DFT results

crystal & symmetry & case & functional & remark & heat of formation [eV/atom] \\
\hline
monoclinic PdPtSi2 & P21/m & 1:1 superlattice & rSCAN & doubtful: it includes the strain energy of another functional's geometry & -0.59 \\